First-principles data

At the PBE level, neutral Ta_Pb in Pb₂ScTaO₆ (No. 38) (calculated in a cell of 30 atoms) (remark: doubtful) shows a total spin magnetic moment of the cell of 0.353 μ_B and a largest local magnetic moment (spin contribution) of 0.099 μ_B.
According to PBE+D3(BJ), neutral Va_W (site 2 of 3) in ordered W₀.₇₅Mo₀.₂₅S₀.₂₅Se₁.₇₅ (No. 156) (calculated in a cell of 36 atoms) (remark: doubtful) has a total spin magnetic moment of the cell of 0.373 μ_B and a largest local magnetic moment (spin contribution) of 0.045 μ_B.
According to LDA, neutral Va_Sb in MgSb₂O₆ (No. 136) (calculated in a cell of 36 atoms) has a total spin magnetic moment of the cell of 4.944 μ_B and a largest local magnetic moment (spin contribution) of 0.628 μ_B.
According to PBE, a neutral Ga-on-Sb antisite in In2Ga2P3Sb (Cmm2) (32-atom cell) has a total spin magnetic moment of the cell of 0.001 μ_B and a largest local magnetic moment (spin contribution) of 0.000 μ_B.
According to rev-vdW-DF2, a neutral Mo vacancy in MoSeTe (P63mc) (24-atom cell) (remark: doubtful) has a total spin magnetic moment of the cell of 0.445 μ_B and a largest local magnetic moment (spin contribution) of 0.083 μ_B.
At the HSE06 level, neutral Va_B in B₄SbP₃ (No. 215) (calculated in a cell of 32 atoms) (remark: doubtful) shows a total spin magnetic moment of the cell of 0.249 μ_B and a largest local magnetic moment (spin contribution) of 0.017 μ_B.
At the PBE+D3(BJ) level, a neutral Ba vacancy in rock-salt BaO (Fm-3m) (32-atom cell) shows a total spin magnetic moment of the cell of 2 μ_B and a largest local magnetic moment (spin contribution) of 0.260 μ_B.
According to PBEsol, neutral Asᵢ in ordered GaAs₀.₅Sb₀.₅ (No. 156) (calculated in a cell of 36 atoms) (remark: doubtful) has a total spin magnetic moment of the cell of 0.239 μ_B and a largest local magnetic moment (spin contribution) of 0.031 μ_B.
At the r2SCAN level, Pb substituting for Cr in NaLiCr2F8 (Immm) (1 in 6) shows a total spin magnetic moment of the cell of 14 μ_B and a largest local magnetic moment (spin contribution) of 2.378 μ_B.
According to LDA, neutral Va_O (site 3 of 3) in Mg₄MnO₅ (No. 166) (calculated in a cell of 40 atoms) has a total spin magnetic moment of the cell of 19.99 μ_B and a largest local magnetic moment (spin contribution) of 4.448 μ_B.
According to SCAN, N substituting for C in 2H-SiC (P63mc) (1 in 18) (remark: doubtful) has a total spin magnetic moment of the cell of 0.000 μ_B and a largest local magnetic moment (spin contribution) of 0.000 μ_B.
According to PBE+D3(BJ), neutral Hᵢ in ordered W₀.₅Mo₀.₅Se₂ (No. 187) (calculated in a cell of 24 atoms) (remark: doubtful) has a total spin magnetic moment of the cell of 0.109 μ_B and a largest local magnetic moment (spin contribution) of 0.024 μ_B.
According to PBEsol, N_O (next to 3 Cd and 1 Zn) in ordered Cd₀.₅Zn₀.₅O (No. 156) ((0001) biaxial strain ε∥ = -2.4% (ordered-cell indexing), 5.56% N) (remark: doubtful) has a total spin magnetic moment of the cell of 1.074 μ_B and a largest local magnetic moment (spin contribution) of 0.434 μ_B.
According to SCAN, O_F in sellaite (MgF₂) (25% O doping, -2.4% biaxial strain in the (001) plane) has a total spin magnetic moment of the cell of 1 μ_B and a largest local magnetic moment (spin contribution) of 0.529 μ_B.
At the PBEsol level, C_N (site 1 of 4) in alpha-Si₃N₄ (substituted fraction x = 1/16) shows a total spin magnetic moment of the cell of 1 μ_B and a largest local magnetic moment (spin contribution) of 0.375 μ_B.
According to r2SCAN, N_O in scheelite-type NaReO₄ (doped with 6.25% nitrogen) has a total spin magnetic moment of the cell of 1 μ_B.